First-principles data

amorphous InGaZnO4 cooled from the melt at 270 K/ps, O atom (bonded to 2 In and 1 Zn at 1.91 to 2.16 Å), defect-free, quenched sample 5 by r2SCAN with semicore states (remark: such values missed their lab check; a learned potential made the glass) → quadrupole coupling C_Q of ¹⁷O 2.20 MHz